DFT results

PBEsol predicts that trigonal In4Al2P3Sb3 (P3m1) (uniaxial [11-20] strain of +1.6%, laterally clamped) (remark: without LO-TO splitting) has an ω_max(Γ) of 415 cm⁻¹.
HSE06 predicts that Sc2FePd (P4/mmm) (remark: without LO-TO splitting) has an ω_max(Γ) of 336 cm⁻¹.
PBEsol gives monoclinic Na2CaSnSTe3 (Cm) (ε_biax = +1% in the (100) plane) (remark: without LO-TO splitting) an ω_max(Γ) of 311 cm⁻¹.
BEEF-vdW predicts that tetragonal Sr2CaBN3 (P4/mmm) (remark: without LO-TO splitting) has an ω_max(Γ) of 1663 cm⁻¹.
PBEsol gives Ta4Cr (R-3m) (on the lattice of V4Cr) (remark: without LO-TO splitting) an ω_max(Γ) of 345 cm⁻¹.
PET-MAD-S 1.6+D3(BJ) (machine-learned potential) gives tetragonal Ba2Ag2SeTeH2 (P4mm) (remark: without LO-TO splitting) an ω_max(Γ) of 822 cm⁻¹.
r2SCAN+D3(BJ) gives hexagonal LuAgO2 (P6_3/mmc) (remark: without LO-TO splitting) an ω_max(Γ) of 670 cm⁻¹.
r2SCAN gives triclinic HgAsAlSeTe3 (P1) (remark: without LO-TO splitting) an ω_max(Γ) of 393 cm⁻¹.
PET-OMat-S (machine-learned potential) predicts that Ca2MnTeO6 (Fm-3m) (remark: not the ground state; without LO-TO splitting) has an ω_max(Γ) of 680 cm⁻¹.
PBEsol gives tetragonal Ti3InAl2 (P4/mmm) (remark: without LO-TO splitting) an ω_max(Γ) of 318 cm⁻¹.
LDA gives trigonal Zr2Se (P-3m1) (lattice parameters set to Zr2S values) (remark: without LO-TO splitting) an ω_max(Γ) of 291 cm⁻¹.
PBEsol predicts that tetragonal RbSrAs (P4/nmm) (remark: without LO-TO splitting) has an ω_max(Γ) of 157 cm⁻¹.